Computed values

crystal	case	functional	remark	result
P63mc phase of AlN incorporating 3.0×10²¹ Ge atoms per cm³ in place of 6.25% of its Al atoms	periodic array of neutral dopants, at the undoped r2SCAN lattice	r2SCAN	not checked against measurements	mean Δa/a0 (free cell) 0.611 %; c-axis strain εc for an unconstrained cell 0.943 %; stress-free strain perpendicular to c 0.445 %; fractional lattice constant change divided by dopant number density 2.03 Å³; calculated energy gap change attributable purely to doping-induced lattice strain -0.141 eV
antimony-doped anatase TiO2 (I41/amd), 1.56% Ti-site substitution, 4.6×10²⁰ cm⁻³	periodic array of neutral dopants, at the undoped r2SCAN lattice	r2SCAN	not checked against measurements	mean Δa/a0 (free cell) 0.080 %; c-axis strain εc for an unconstrained cell -0.032 %; stress-free strain perpendicular to c 0.137 %; fractional lattice constant change divided by dopant number density 1.76 Å³; calculated energy gap change attributable purely to doping-induced lattice strain -0.010 eV
rutile GeO2 (P42/mnm) with F on 1.04% of the O sites (7.5×10²⁰ cm⁻³)	periodic array of neutral dopants, at the undoped r2SCAN lattice	r2SCAN	not checked against measurements	mean Δa/a0 (free cell) 0.226 %; c-axis strain εc for an unconstrained cell 0.279 %; stress-free strain perpendicular to c 0.200 %; fractional lattice constant change divided by dopant number density 3.03 Å³; calculated energy gap change attributable purely to doping-induced lattice strain -0.097 eV
AlN (P63mc) with Sn on 6.25% of the Al sites (3.0×10²¹ cm⁻³)	periodic array of neutral dopants, at the undoped r2SCAN lattice	r2SCAN	not checked against measurements	mean Δa/a0 (free cell) 1.191 %; c-axis strain εc for an unconstrained cell 1.896 %; stress-free strain perpendicular to c 0.838 %; fractional lattice constant change divided by dopant number density 3.96 Å³; calculated energy gap change attributable purely to doping-induced lattice strain -0.271 eV
diamond (Fd-3m) with 3.12% of the C atoms replaced by Al (5.5×10²¹ cm⁻³)	periodic array of neutral dopants, at the undoped r2SCAN lattice	r2SCAN	-	mean Δa/a0 (free cell) 1.883 %; fractional lattice constant change divided by dopant number density 3.40 Å³
C2/m β-Ga2O3 with 4.17% V-for-Ga substitution (1.6×10²¹ dopants per cm³)	periodic array of neutral dopants, site beside 6 O, at the undoped r2SCAN lattice, site symmetry m	r2SCAN	not checked against measurements	mean Δa/a0 (free cell) 0.090 %; relative change in the a lattice constant if the cell were allowed to relax 0.046 %; b-axis strain for a fully relaxed cell 0.140 %; fractional change in the ab-layer spacing upon cell relaxation 0.084 %; fractional lattice constant change divided by dopant number density 0.57 Å³; calculated energy gap change attributable purely to doping-induced lattice strain -0.021 eV
AlSb (F-43m) with S replacing 1.56% of the Sb atoms (2.7×10²⁰ cm⁻³)	periodic array of neutral dopants, at the undoped r2SCAN+rVV10 lattice	r2SCAN	not checked against measurements	mean Δa/a0 (free cell) -0.152 %; fractional lattice constant change divided by dopant number density -5.66 Å³; calculated energy gap change attributable purely to doping-induced lattice strain -0.006 eV
Be-doped 4H-SiC (P6₃mc, 3.0×10²¹ cm⁻³, 6.25% of Si sites substituted)	periodic array of neutral dopants, site beside 4 C (hexagonal), at the undoped r2SCAN lattice, site symmetry 3m	r2SCAN	not checked against measurements; another form is close in energy, and other methods may prefer it	mean Δa/a0 (free cell) -0.083 %; c-axis strain εc for an unconstrained cell 0.219 %; stress-free strain perpendicular to c -0.234 %; fractional lattice constant change divided by dopant number density -0.28 Å³; calculated energy gap change attributable purely to doping-induced lattice strain -0.023 eV
anatase TiO2 (I41/amd) with Sn on 6.25% of the Ti sites (1.8×10²¹ cm⁻³)	periodic array of neutral dopants, at the undoped r2SCAN lattice	r2SCAN	not checked against measurements	mean Δa/a0 (free cell) 0.459 %; c-axis strain εc for an unconstrained cell 0.902 %; stress-free strain perpendicular to c 0.238 %; fractional lattice constant change divided by dopant number density 2.51 Å³; calculated energy gap change attributable purely to doping-induced lattice strain 0.009 eV
Pmc21 MgZnO2 doped with 2.6×10^21 cm^-3 Mo on Zn sites (12.5% substitution)	ordered alloy, periodic array of neutral dopants, at the undoped r2SCAN lattice, site symmetry m	r2SCAN	not checked against measurements; the host is distorted throughout the cell; another form is close in energy, and other methods may prefer it	mean Δa/a0 (free cell) 0.624 %; relative change in the a lattice constant if the cell were allowed to relax 0.395 %; b-axis strain for a fully relaxed cell 0.026 %; c-axis strain εc for an unconstrained cell 1.451 %; fractional lattice constant change divided by dopant number density 2.36 Å³; calculated energy gap change attributable purely to doping-induced lattice strain -0.071 eV
AlAs (F-43m) with O replacing 3.12% of the As atoms (6.8×10²⁰ cm⁻³)	periodic array of neutral dopants, at the undoped r2SCAN lattice, site symmetry 3m	r2SCAN	not checked against measurements	mean Δa/a0 (free cell) -0.477 %; fractional lattice constant change divided by dopant number density -6.99 Å³; calculated energy gap change attributable purely to doping-induced lattice strain -0.022 eV
β-Ga2O3 (C2/m) with substitutional Se_Ga at a concentration of 1.6×10²¹ cm⁻³ (4.17% of Ga sites)	periodic array of neutral dopants, site beside 4 O, at the undoped r2SCAN lattice, site symmetry m	r2SCAN	not checked against measurements; another form is close in energy, and other methods may prefer it	mean Δa/a0 (free cell) 0.444 %; relative change in the a lattice constant if the cell were allowed to relax 0.354 %; b-axis strain for a fully relaxed cell 0.426 %; fractional change in the ab-layer spacing upon cell relaxation 0.552 %; fractional lattice constant change divided by dopant number density 2.80 Å³; calculated energy gap change attributable purely to doping-induced lattice strain -0.107 eV